Computed values

[DFT-PBEsol] Al3Fe2 [#164] (remark: not the ground state): E_f = -0.24 eV/atom